Ni3O4 [Cmmm] | r2SCAN+U | ρ 5.75 g/cm3 | formation energy with respect to competing phases 10 meV/atom